According to r2SCAN, Al9Ir3Zr2 [Cmcm, #63] has a shear modulus of 110 GPa, a Young's modulus of 267 GPa, a Poisson ratio of 0.22, a density of 7.54 g/cm³, a hydrostatic bulk modulus of 159 GPa and a universal anisotropy index of 0.01. According to r2SCAN+rVV10, BaZrS3 [Cc] has a mean Bader charge (Ba) of 1.56 e, a mean Bader charge (Zr) of 2.14 e and a mean Bader charge (S) of -1.23 e. According to r2SCAN+rVV10, EuGeRbS4 [P21, #4] has a mean Bader basin volume (Rb) of 28.3 Å³, a mean Bader basin volume (Eu) of 18.0 Å³, a mean Bader basin volume (Ge) of 12.2 Å³ and a mean Bader basin volume (S) of 32.0 Å³. According to r2SCAN+U, CaFeO5Sb [C2/c, #15] has a mean electron mass of 2.70 m_e.